Relaxed structures from a DFT study of these cases:
- an O vacancy with added H near the interface of Al2O3 on GaN(0001)
- an O vacancy near the interface of Al2O3 on GaN(0001)

They can include metastable forms and reference structures, such as a clean host or a free molecule. Learned potentials proposed many of the starting structures, and made any amorphous part.

A periodic cell (Al52Ga75H5N75O78, charge +3), relaxed in r2SCAN:
285
Lattice="11.4785 0 0 -0.4415 11.47 0 -0.3313 -0.3754 23.6772" pbc="T T T"
N 7.854 5.495 0.04
N 0.799 10.09 0.038
N 8.741 2.459 0.123
N 5.62 3.238 0.115
N 2.538 4.018 0.083
N 10.95 4.797 0.135
N 6.958 8.551 0.144
N 6.54 0.171 0.246
N 0.345 1.694 0.196
N 4.74 6.263 0.159
N 3.893 9.361 0.167
N 1.679 7.064 0.254
N 10.041 7.836 0.293
N 9.16 10.892 0.305
Ga 5.16 1.457 0.742
Ga 2.163 2.203 0.717
Ga 2.548 10.632 0.748
Ga 10.483 3.011 0.778
Ga 7.4 3.751 0.754
Ga 4.303 4.488 0.806
Ga 1.222 5.248 0.814
Ga 9.571 6.012 0.816
Ga 6.552 6.751 0.78
Ga 3.474 7.575 0.826
Ga 0.339 8.358 0.843
Ga 5.662 9.821 0.823
Ga 10.974 11.344 0.812
Ga 8.302 0.732 0.871
Ga 8.679 9.084 0.896
N 5.189 1.438 2.702
N 2.12 2.208 2.681
N 10.509 2.975 2.727
N 7.411 3.734 2.722
N 4.31 4.497 2.747
N 6.531 6.784 2.739
N 2.546 10.624 2.709
N 10.962 11.378 2.748
N 8.293 0.694 2.793
N 1.232 5.265 2.753
N 9.613 6.018 2.763
N 3.441 7.562 2.761
N 0.356 8.33 2.775
N 8.724 9.088 2.815
N 5.649 9.851 2.761
Ga 6.516 0.175 3.379
Ga 3.429 0.935 3.357
Ga 0.359 1.702 3.365
Ga 8.743 2.482 3.391
Ga 5.646 3.218 3.355
Ga 2.548 3.98 3.379
Ga 10.944 4.752 3.394
Ga 7.847 5.51 3.388
Ga 4.767 6.281 3.381
Ga 1.676 7.045 3.401
Ga 10.061 7.803 3.398
Ga 6.957 8.566 3.41
Ga 3.872 9.357 3.376
Ga 0.801 10.112 3.403
Ga 9.187 10.881 3.4
N 6.526 0.173 5.325
N 3.425 0.934 5.314
N 0.354 1.697 5.325
N 8.754 2.469 5.343
N 5.646 3.224 5.314
N 2.547 3.985 5.337
N 7.856 5.519 5.341
N 4.766 6.289 5.339
N 3.871 9.351 5.333
N 0.79 10.102 5.348
N 9.193 10.873 5.348
N 10.95 4.749 5.351
N 1.671 7.04 5.355
N 10.066 7.801 5.352
N 6.972 8.58 5.357
Ga 5.192 1.439 5.94
Ga 4.319 4.497 5.941
Ga -0.08 -0.084 5.98
Ga 8.3 0.676 5.95
Ga 2.109 2.203 5.975
Ga 10.521 2.967 5.99
Ga 7.415 3.732 5.951
Ga 1.228 5.257 5.992
Ga 9.624 6.018 5.98
Ga 6.537 6.794 5.967
Ga 3.435 7.565 5.96
Ga 0.347 8.32 5.98
Ga 8.751 9.087 5.972
Ga 5.642 9.862 5.953
Ga 2.548 10.625 5.97
N -0.065 -0.094 7.939
N 8.308 0.665 7.902
N 5.184 1.435 7.89
N 2.106 2.209 7.942
N 7.42 3.727 7.905
N 4.318 4.505 7.904
N 9.625 6.007 7.946
N 6.548 6.807 7.934
N 3.43 7.568 7.931
N 0.345 8.309 7.942
N 8.769 9.084 7.934
N 5.643 9.868 7.909
N 2.537 10.624 7.927
N 10.534 2.962 7.964
N 1.225 5.256 7.975
Ga 6.534 0.192 8.52
Ga 8.749 2.442 8.522
Ga 5.646 3.211 8.484
Ga 7.858 5.502 8.542
Ga 4.771 6.291 8.488
Ga 6.988 8.619 8.513
Ga 3.874 9.371 8.518
Ga 3.426 0.933 8.556
Ga 0.363 1.666 8.611
Ga 2.567 3.981 8.558
Ga 10.933 4.749 8.614
Ga 1.663 7.05 8.556
Ga 10.069 7.784 8.58
Ga 0.787 10.081 8.59
Ga 9.205 10.881 8.553
N 5.641 3.21 10.423
N 6.524 0.225 10.466
N 3.404 0.933 10.518
N 8.752 2.443 10.461
N 7.819 5.501 10.523
N 4.782 6.319 10.472
N 6.999 8.666 10.486
N 3.866 9.38 10.485
N 9.23 10.89 10.502
N 0.368 1.636 10.615
N 2.603 3.989 10.55
N 10.928 4.755 10.641
N 1.683 7.042 10.563
N 10.068 7.747 10.552
N 0.79 10.018 10.564
Ga 4.398 4.51 11.023
Ga 6.56 6.872 10.972
Ga 3.454 7.598 10.964
Ga 5.177 1.46 11.091
Ga 10.483 2.91 11.101
Ga 7.397 3.679 11.05
Ga 1.274 5.256 11.121
Ga 8.799 9.128 11.069
Ga 5.638 9.937 11.06
Ga 8.3 0.662 11.162
Ga 2.128 2.21 11.198
Ga 0.33 8.251 11.236
Ga 2.521 10.623 11.152
Ga 9.534 6.013 11.266
Ga -0.51 11.289 11.262
H 8.35 0.582 12.696
O 7.326 3.215 12.857
O 5.059 4.664 12.85
O 6.436 7.295 12.884
O 3.801 7.452 12.924
O 9.045 8.997 12.916
O 5.311 10.13 12.884
O 4.909 1.629 12.952
O 10.411 2.944 13.035
O 1.328 5.203 13.013
O 2.516 10.858 13.014
O 1.833 2.521 13.063
O 8.916 6.151 13.11
O -0.287 10.778 13.085
O 0.232 7.91 13.201
Al 5.096 6.243 13.528
H 3.131 7.82 13.52
Al 5.63 3.116 13.733
Al 0.486 3.659 13.681
Al 8.16 7.701 13.678
Al 4.552 -0.184 13.817
Al 8.762 2.835 13.832
Al 5.368 8.751 14.003
Al 10.568 9.274 14.034
Al 0.604 6.427 14.095
Al 1.143 11.203 14.23
O 10.971 5.079 14.549
Al 2.733 2.485 14.614
O 8.671 1.311 14.762
O 7.014 8.725 14.84
O 4.106 3.569 14.916
Al 9.275 5.697 14.882
O 4.126 9.553 14.967
O 5.607 0.435 15.087
O 3.097 0.772 15.071
O 8.875 3.986 15.126
O 5.135 7.027 15.056
O 9.653 7.609 15.052
O 0.461 0.858 15.174
O 0.729 9.728 15.195
O 9.492 10.266 15.245
Al 10.182 0.53 15.345
O 6.601 2.933 15.253
O 1.211 3.301 15.378
Al 7.068 1.175 15.655
O 7.549 5.985 15.673
O 1.128 6.218 15.879
Al 8.014 9.702 15.991
Al 7.438 4.207 16.247
Al 6.542 7.385 16.191
Al 0 4.811 16.283
Al 4.543 0.825 16.491
O 7.292 11.129 16.628
Al 0.577 1.969 16.674
Al 4.357 3.954 16.662
Al 4.01 9.187 16.66
O 10.021 5.796 16.832
O 2.491 8.251 16.839
O 10.313 1.434 16.851
Al 0.983 9.31 16.857
Al 9.651 7.553 16.966
O 8.005 8.273 17.047
O 3.741 2.338 17.109
Al 2.213 6.557 17.207
O 6.136 1.464 17.271
O 5.935 4.574 17.266
O 5.314 8.12 17.345
O 10.836 8.826 17.398
O 0.002 3.554 17.523
O 3.211 5.146 17.453
O 3.935 10.776 17.473
O 8.531 3.86 17.708
Al 9.561 2.48 18.035
Al 7.141 0.4 18.142
O 1.545 1.349 18.06
O 1.531 9.935 18.468
Al 9.085 5.338 18.661
O 8.48 1.251 18.799
Al 3.148 2.251 18.772
O 1.511 6.76 18.911
O 9.634 7.161 18.883
Al 5.935 4.668 19.096
Al 5.073 7.73 19.079
Al 10.271 9.358 19.057
Al 1.519 0.01 19.261
O 4.544 3.523 19.308
O 8.669 10.14 19.292
O 5.889 10.811 19.28
O -0.643 11.056 19.28
Al 0.273 3.513 19.439
O 2.061 3.576 19.354
Al 3.307 4.894 19.383
O 4.734 6.052 19.376
O 3.7 8.823 19.378
Al 4.071 10.676 19.376
O 10.583 2.2 19.497
O 10.679 4.962 19.466
O 3.379 0.653 19.611
Al 1.884 8.492 19.577
Al 9.848 0.528 19.696
O 7.547 5.171 19.68
Al -0.292 6.69 19.758
O 6.511 8.126 19.929
Al 7.118 9.716 19.885
O 0.059 8.497 20.026
O 1.583 -0.267 21.146
O 3.043 5.147 21.221
O 6.705 2.112 21.348
O 0.537 3.659 21.337
O 3.94 10.609 21.304
O 9.307 0.634 21.417
O 2.002 8.604 21.401
O 5.763 4.708 21.534
O 10.776 6.348 21.521
O 3.529 2.348 21.599
O 8.959 3.856 21.582
O 7.26 9.765 21.643
Al 3.191 0.493 21.692
Al 7.588 5.115 21.651
O 8.011 6.909 21.709
O 4.818 7.64 21.707
O 10.028 9.275 21.738
Al 0.463 9.597 21.789
Al 8.336 2.142 21.918
Al 5.292 2.922 21.898
Al 2.248 3.653 21.878
Al 10.598 4.543 21.941
Al 6.63 8.074 21.891
Al 4.468 5.898 21.98
Al 3.627 8.984 21.992
Al 9.615 7.535 22.152
Al 8.771 10.488 22.174
H 6.239 -0.225 22.902
H -0.007 1.298 22.852
H 1.338 6.717 22.911
N 3.104 0.525 23.655

A periodic cell (Al52Ga75H5N75O78, net moment 1 μB), relaxed in r2SCAN:
285
Lattice="11.4785 0 0 -0.4415 11.47 0 -0.3313 -0.3754 23.6772" pbc="T T T"
N 7.855 5.507 0.023
N 0.791 10.101 0.03
N 8.738 2.465 0.104
N 2.523 4.032 0.069
N 10.951 4.8 0.109
N 6.95 8.563 0.14
N 6.532 0.182 0.224
N 0.332 1.701 0.184
N 4.737 6.28 0.155
N 3.889 9.374 0.175
N 1.674 7.077 0.25
N 10.035 7.844 0.297
N 9.149 10.9 0.288
Ga 5.154 1.498 0.665
Ga 2.152 2.217 0.697
Ga 7.353 3.749 0.673
Ga 2.538 10.644 0.743
Ga 10.473 3.022 0.767
Ga 4.309 4.484 0.752
Ga 1.217 5.259 0.805
Ga 9.569 6.011 0.803
Ga 6.547 6.757 0.769
Ga 3.471 7.584 0.824
Ga 0.335 8.37 0.839
Ga 5.656 9.837 0.822
Ga 10.963 11.35 0.802
Ga 8.293 0.743 0.855
Ga 8.671 9.093 0.892
N 5.181 1.45 2.655
N 2.109 2.213 2.667
N 10.5 2.981 2.716
N 7.393 3.737 2.671
N 4.305 4.499 2.711
N 1.224 5.272 2.744
N 6.526 6.79 2.729
N 2.537 10.629 2.705
N 10.951 11.38 2.741
N 8.284 0.697 2.779
N 9.608 6.02 2.753
N 3.434 7.568 2.758
N 0.349 8.336 2.772
N 8.716 9.093 2.811
N 5.643 9.857 2.758
Ga 3.427 0.944 3.339
Ga 5.637 3.222 3.332
Ga 6.502 0.188 3.366
Ga 0.351 1.705 3.36
Ga 8.726 2.492 3.369
Ga 2.546 3.985 3.364
Ga 10.94 4.755 3.393
Ga 7.837 5.505 3.369
Ga 4.76 6.278 3.368
Ga 1.669 7.05 3.403
Ga 10.054 7.806 3.4
Ga 6.95 8.569 3.412
Ga 3.865 9.362 3.378
Ga 0.793 10.117 3.407
Ga 9.176 10.885 3.402
N 6.518 0.173 5.318
N 3.42 0.933 5.301
N 0.345 1.69 5.32
N 8.744 2.469 5.326
N 5.641 3.223 5.295
N 2.541 3.985 5.326
N 10.947 4.748 5.349
N 7.849 5.515 5.327
N 4.76 6.286 5.327
N 3.867 9.351 5.333
N 1.666 7.041 5.353
N 10.061 7.802 5.355
N 6.964 8.577 5.358
N 0.782 10.099 5.352
N 9.184 10.868 5.35
Ga 5.184 1.442 5.937
Ga 4.313 4.496 5.94
Ga 11.389 -0.089 5.992
Ga 8.293 0.678 5.951
Ga 2.102 2.202 5.973
Ga 10.512 2.964 5.987
Ga 7.407 3.73 5.951
Ga 1.227 5.261 6.002
Ga 9.616 6.017 5.984
Ga 6.529 6.788 5.973
Ga 3.431 7.562 5.969
Ga 0.344 8.314 6.002
Ga 8.74 9.081 5.991
Ga 5.636 9.859 5.966
Ga 2.542 10.625 5.975
N 8.305 0.66 7.902
N 5.174 1.436 7.886
N 2.095 2.198 7.938
N 7.415 3.721 7.905
N 4.313 4.501 7.898
N 9.621 6.004 7.944
N 6.541 6.796 7.936
N 3.43 7.564 7.93
N 5.638 9.861 7.925
N 2.528 10.617 7.93
N -0.078 -0.109 7.952
N 10.527 2.953 7.956
N 1.228 5.261 7.982
N 0.348 8.296 7.963
N 8.751 9.067 7.955
Ga 6.527 0.194 8.518
Ga 8.746 2.438 8.535
Ga 5.639 3.213 8.496
Ga 4.763 6.287 8.517
Ga 3.861 9.358 8.545
Ga 3.417 0.925 8.565
Ga 0.35 1.656 8.624
Ga 2.563 3.972 8.564
Ga 10.932 4.742 8.616
Ga 7.857 5.498 8.56
Ga 1.682 7.049 8.616
Ga 10.069 7.773 8.611
Ga 6.97 8.596 8.558
Ga 0.782 10.069 8.617
Ga 9.191 10.863 8.574
N 5.638 3.211 10.435
N 6.52 0.243 10.457
N 3.397 0.923 10.524
N 8.754 2.43 10.476
N 2.599 3.964 10.54
N 7.841 5.482 10.53
N 4.779 6.3 10.474
N 6.955 8.631 10.548
N 3.85 9.386 10.499
N 9.204 10.852 10.524
N 0.347 1.608 10.627
N 10.932 4.734 10.616
N 1.729 7.04 10.628
N 10.069 7.735 10.577
N 0.783 9.999 10.588
Ga 5.162 1.465 11.102
Ga 10.486 2.907 11.131
Ga 7.399 3.672 11.064
Ga 4.38 4.507 11.051
Ga 1.273 5.235 11.123
Ga 6.549 6.809 11.051
Ga 3.516 7.612 11.13
Ga 8.768 9.086 11.113
Ga 5.61 9.965 11.054
Ga 8.293 0.652 11.175
Ga 2.11 2.196 11.206
Ga 2.508 10.619 11.184
Ga 9.564 5.986 11.292
Ga 0.338 8.22 11.305
Ga -0.532 11.253 11.279
H 8.323 0.567 12.709
O 7.305 3.221 12.876
O 4.956 4.662 12.885
O 4.151 7.674 12.938
O 5.257 10.337 12.861
O 4.843 1.687 12.962
O 1.254 5.112 12.977
O 6.565 6.97 12.967
O 8.939 8.907 12.958
O 2.456 10.928 13.048
O 1.811 2.481 13.053
O 10.392 2.964 13.069
O 9.042 6.065 13.137
O -0.357 10.686 13.093
O 0.168 7.843 13.227
Al 5.022 6.255 13.594
Al 8.118 7.543 13.707
Al 5.606 3.151 13.76
Al 0.474 3.649 13.754
Al 4.476 -0.037 13.87
Al 8.745 2.865 13.869
Al 5.127 8.913 13.854
Al 0.864 6.442 14.145
Al 10.495 9.168 14.056
Al 1.057 11.113 14.239
H 2.583 6.659 14.377
Al 2.745 2.448 14.57
O -0.387 5.086 14.692
O 8.658 1.32 14.776
O 6.759 8.628 14.819
Al 9.371 5.673 14.903
O 4.116 3.501 14.952
O 4.111 9.68 15.019
O 5.586 0.547 15.112
O 3.127 0.793 15.145
O 9.562 7.603 15.074
O 0.436 0.79 15.175
O 8.888 4 15.169
O 0.678 9.637 15.201
O 9.393 10.232 15.232
O 6.612 2.984 15.27
O 4.827 6.619 15.331
Al 10.155 0.494 15.368
O 1.3 3.209 15.377
O 7.486 5.98 15.645
Al 7.068 1.217 15.674
Al 7.873 9.65 15.905
O 1.065 6.407 16.062
Al 2.898 6.598 16.068
Al 6.411 7.32 16.176
Al 7.432 4.236 16.29
Al 0.033 5.019 16.455
Al 4.554 0.928 16.558
Al 0.61 1.994 16.649
O 7.235 11.096 16.602
Al 4.363 3.998 16.657
Al 4.034 9.314 16.702
O 10.324 1.489 16.818
O 2.629 8.237 16.773
Al 1.015 9.094 16.82
O 9.935 5.833 16.885
Al 9.572 7.583 16.981
O 7.917 8.263 17.016
O 3.224 5.268 17.25
O 6.202 1.506 17.296
O 3.83 2.425 17.297
O 5.294 8.17 17.343
O 5.925 4.55 17.368
O 10.822 8.784 17.39
O 0.038 3.61 17.51
O 3.98 10.866 17.534
O 8.534 3.872 17.745
Al 9.569 2.496 18.025
Al 7.165 0.383 18.136
O 1.519 1.392 18.069
O 1.539 9.863 18.412
Al 9.08 5.363 18.69
O 8.525 1.218 18.765
O 9.636 7.189 18.94
Al 3.349 2.379 19.004
Al 10.291 9.344 19.034
Al 5.036 7.726 19.057
Al 1.546 -0.001 19.166
Al 5.883 4.67 19.202
Al 2.886 5.39 19.234
O -0.627 11.047 19.226
O 2.152 3.731 19.28
O 4.609 6.044 19.329
O 1.582 6.676 19.285
O 8.69 10.112 19.292
O 5.922 10.807 19.297
Al 0.329 3.515 19.379
O 3.712 8.858 19.405
Al 4.103 10.702 19.417
O 10.6 2.222 19.48
O 10.694 4.972 19.472
O 3.38 0.644 19.616
Al 1.902 8.47 19.604
Al 9.892 0.534 19.676
O 4.838 3.284 19.679
O 7.537 5.213 19.692
Al -0.255 6.693 19.811
O 6.485 8.095 19.912
Al 7.138 9.672 19.855
O 0.069 8.52 20.037
O 1.559 -0.277 21.104
O 3.008 5.208 21.244
O 6.735 2.104 21.336
O 0.551 3.661 21.286
O 3.948 10.64 21.33
O 9.334 0.636 21.398
O 2.008 8.643 21.429
O 3.385 2.331 21.525
O 5.786 4.815 21.499
O 10.77 6.351 21.55
Al 5.246 2.963 21.561
O 8.963 3.868 21.568
Al 7.597 5.146 21.643
O 7.264 9.752 21.618
Al 3.132 0.492 21.673
O 8.015 6.937 21.712
O 4.808 7.664 21.709
O 10.028 9.281 21.745
Al 0.457 9.606 21.767
Al 8.349 2.147 21.9
Al 2.239 3.705 21.862
Al 10.607 4.539 21.904
Al 6.619 8.076 21.888
Al 4.444 5.921 21.973
Al 3.629 9.011 22.003
Al 9.614 7.549 22.157
Al 8.768 10.492 22.153
H -0.021 1.302 22.84
H 6.24 -0.221 22.88
H 1.341 6.729 22.907
N 3.08 0.531 23.635
N 5.255 2.882 23.633

A periodic cell (Al52Ga75H5N75O78, charge -1), relaxed in r2SCAN:
285
Lattice="11.4785 0 0 -0.4415 11.47 0 -0.3313 -0.3754 23.6772" pbc="T T T"
N 7.86 5.492 0.041
N 0.793 10.083 0.029
N 8.739 2.45 0.103
N 2.528 3.997 0.078
N 10.948 4.785 0.112
N 6.963 8.548 0.148
N 6.537 0.167 0.229
N 0.335 1.685 0.184
N 4.749 6.258 0.157
N 1.683 7.057 0.245
N 3.906 9.358 0.187
N 10.041 7.828 0.289
N 9.151 10.881 0.286
Ga 5.155 1.48 0.667
Ga 2.159 2.188 0.691
Ga 7.353 3.733 0.665
Ga 4.312 4.465 0.742
Ga 2.544 10.62 0.733
Ga 8.297 0.73 0.842
Ga 10.472 3.009 0.755
Ga 1.221 5.235 0.785
Ga 9.573 5.999 0.795
Ga 6.551 6.743 0.764
Ga 3.483 7.564 0.805
Ga 0.34 8.354 0.822
Ga 5.669 9.822 0.819
Ga 10.966 11.333 0.785
Ga 8.681 9.076 0.88
N 5.178 1.447 2.664
N 2.107 2.205 2.667
N 10.495 2.976 2.711
N 7.388 3.732 2.673
N 4.302 4.494 2.71
N 1.221 5.265 2.734
N 9.603 6.017 2.749
N 6.522 6.789 2.729
N 3.432 7.563 2.748
N 2.535 10.626 2.702
N 10.948 11.381 2.731
N 8.279 0.698 2.772
N 0.348 8.334 2.762
N 8.714 9.093 2.805
N 5.643 9.859 2.759
Ga 3.424 0.941 3.338
Ga 0.347 1.706 3.349
Ga 5.632 3.221 3.332
Ga 6.499 0.19 3.363
Ga 8.72 2.492 3.364
Ga 2.545 3.981 3.353
Ga 10.935 4.753 3.376
Ga 7.831 5.502 3.358
Ga 4.755 6.275 3.356
Ga 1.667 7.046 3.384
Ga 10.05 7.805 3.379
Ga 6.946 8.569 3.401
Ga 3.861 9.359 3.361
Ga 0.79 10.119 3.39
Ga 9.172 10.89 3.384
N 6.503 0.192 5.315
N 3.412 0.949 5.301
N 0.338 1.712 5.308
N 8.728 2.484 5.323
N 5.629 3.238 5.298
N 2.534 3.994 5.314
N 10.93 4.757 5.33
N 7.832 5.525 5.315
N 4.747 6.297 5.312
N 1.654 7.05 5.334
N 10.046 7.814 5.329
N 6.948 8.593 5.345
N 3.852 9.362 5.314
N 0.774 10.121 5.335
N 9.172 10.895 5.33
Ga 5.173 1.462 5.95
Ga 4.302 4.513 5.943
Ga 11.377 -0.064 5.975
Ga 8.277 0.695 5.953
Ga 2.093 2.217 5.976
Ga 10.497 2.976 5.98
Ga 7.392 3.747 5.961
Ga 1.212 5.263 5.978
Ga 9.597 6.028 5.96
Ga 6.512 6.801 5.961
Ga 3.423 7.574 5.951
Ga 0.329 8.333 5.965
Ga 8.73 9.105 5.955
Ga 5.615 9.877 5.954
Ga 2.538 10.64 5.967
N -0.095 -0.058 7.925
N 8.278 0.69 7.902
N 5.158 1.474 7.896
N 2.084 2.23 7.938
N 10.502 2.974 7.941
N 7.394 3.753 7.913
N 4.297 4.537 7.895
N 1.198 5.265 7.941
N 9.587 6.026 7.909
N 6.514 6.825 7.911
N 3.411 7.582 7.901
N 0.32 8.339 7.91
N 8.74 9.116 7.898
N 5.602 9.892 7.901
N 2.529 10.648 7.917
Ga 6.497 0.215 8.534
Ga 8.725 2.469 8.55
Ga 5.613 3.255 8.53
Ga 4.745 6.321 8.54
Ga 1.643 7.065 8.534
Ga 10.032 7.806 8.547
Ga 6.959 8.637 8.505
Ga 3.404 0.958 8.584
Ga 0.337 1.7 8.634
Ga 2.554 4.007 8.576
Ga 10.896 4.767 8.592
Ga 7.823 5.542 8.571
Ga 3.839 9.365 8.555
Ga 0.769 10.12 8.568
Ga 9.179 10.902 8.562
N 6.971 8.699 10.429
N 6.477 0.253 10.468
N 3.378 0.965 10.536
N 8.733 2.473 10.485
N 5.605 3.277 10.46
N 2.586 4.027 10.542
N 7.789 5.556 10.534
N 4.75 6.361 10.491
N 1.625 7.055 10.477
N 10.014 7.778 10.485
N 3.817 9.357 10.514
N 0.774 10.09 10.511
N 9.205 10.916 10.504
N 0.342 1.683 10.628
N 10.87 4.771 10.57
Ga 5.149 1.513 11.141
Ga 7.378 3.734 11.071
Ga 1.201 5.265 11.067
Ga 6.507 6.916 11.092
Ga 3.378 7.566 11.117
Ga 0.285 8.314 11.11
Ga 8.754 9.143 11.079
Ga 5.608 9.937 11.052
Ga 8.262 0.685 11.17
Ga 2.107 2.263 11.246
Ga 10.468 2.961 11.177
Ga 4.367 4.585 11.162
Ga 2.506 10.642 11.182
Ga -0.084 -0.143 11.276
Ga 9.529 6.048 11.271
H 8.28 0.58 12.7
O 6.597 7.537 12.828
O 7.319 3.315 12.872
O 1.14 5.269 12.923
O 9.106 8.998 12.9
O 5.304 10.072 12.863
O 4.903 1.732 12.961
O 4.825 4.745 12.998
O 3.164 7.179 12.97
O 0.282 8.1 12.966
O 2.529 10.873 13.038
O 1.853 2.61 13.082
O 10.419 3.079 13.085
O 9.027 6.145 13.111
O -0.268 10.841 13.079
Al 1.447 6.907 13.632
Al 8.207 7.702 13.681
Al 5.622 3.199 13.772
Al 8.751 2.912 13.88
Al 0.512 3.822 13.891
Al 5.477 8.61 13.927
Al 4.134 11.113 13.911
Al 10.637 9.271 13.994
Al 4.021 5.987 14.131
Al 1.156 11.185 14.278
Al 2.782 2.41 14.6
O 8.713 1.334 14.735
O -0.336 5.044 14.921
Al 9.443 5.709 14.875
O 5.181 7.075 14.91
O 7.064 8.735 14.879
O 4.236 9.528 14.937
O 4.188 3.416 15.013
O 5.625 0.457 15.076
O 3.124 0.712 15.135
H 1.141 7.234 15.135
O 9.639 7.599 15.074
O 0.476 0.837 15.177
O 6.685 2.945 15.247
O 8.896 4.048 15.157
O 0.737 9.7 15.199
O 9.52 10.259 15.206
Al 10.206 0.519 15.343
O 1.392 3.17 15.463
Al 7.098 1.187 15.638
O 7.512 5.974 15.714
Al 8.065 9.696 15.994
Al 6.549 7.382 16.13
Al 7.465 4.235 16.294
Al 2.43 6.337 16.318
Al 4.574 0.829 16.527
Al 4.044 9.133 16.613
O 7.351 11.139 16.608
Al 0.626 1.959 16.675
Al 4.338 3.927 16.725
Al -0.136 4.977 16.66
O 2.598 8.133 16.794
Al 1.03 9.056 16.819
O 10.341 1.368 16.871
O 9.764 5.809 16.989
Al 9.64 7.573 16.979
O 8.021 8.308 17.101
O 0.896 6.212 17.152
O 6.187 1.441 17.259
O 3.826 2.318 17.294
O 5.339 8.06 17.326
O 5.925 4.486 17.362
O 10.832 8.818 17.396
O 3.271 5.146 17.478
O 3.994 10.725 17.456
O -0.101 3.469 17.579
O 8.525 3.796 17.776
Al 9.628 2.458 18.046
Al 7.193 0.384 18.127
O 1.537 1.358 18.118
O 1.582 9.817 18.439
Al 9.07 5.343 18.697
O 8.528 1.205 18.813
Al 3.293 2.293 18.972
O 9.719 7.222 19.026
Al 5.073 7.659 19.04
Al 10.286 9.247 19.076
Al 1.546 -0.067 19.183
Al 5.888 4.621 19.177
Al 2.921 5.303 19.326
O 8.701 10.094 19.346
Al 4.112 10.63 19.346
O 5.93 10.779 19.256
O -0.615 10.972 19.271
Al 0.308 3.446 19.439
O 2.123 3.638 19.381
O 4.664 6.002 19.448
O 3.761 8.797 19.431
O 10.684 4.926 19.525
O 3.411 0.574 19.606
O 10.606 2.144 19.559
O 1.698 6.628 19.567
Al 1.956 8.424 19.645
Al 9.894 0.466 19.686
O 4.814 3.25 19.675
O 7.533 5.194 19.7
Al -0.164 6.646 19.814
O 6.499 8.072 19.925
Al 7.131 9.656 19.851
O 0.128 8.501 20.081
O 1.58 -0.293 21.123
O 0.537 3.605 21.347
O 3.063 5.1 21.303
O 3.999 10.611 21.332
O 9.333 0.602 21.422
O 6.726 2.052 21.355
Al 5.239 2.925 21.539
O 5.815 4.749 21.545
O 2.048 8.658 21.474
O 3.411 2.262 21.556
O 8.954 3.841 21.584
Al 7.601 5.117 21.635
O 10.802 6.324 21.573
O 7.249 9.734 21.626
Al 3.172 0.437 21.657
O 8.023 6.905 21.726
Al 0.476 9.577 21.744
O 4.837 7.633 21.753
O 10.03 9.251 21.751
Al 8.35 2.111 21.884
Al 2.245 3.626 21.857
Al 10.602 4.522 21.891
Al 6.632 8.052 21.879
Al 4.483 5.881 21.957
Al 3.673 8.994 22.005
Al 9.632 7.517 22.134
Al 8.765 10.456 22.143
H -0.017 1.292 22.839
H 6.235 -0.233 22.884
H 1.346 6.709 22.902
N 3.091 0.501 23.646
N 5.259 2.858 23.653
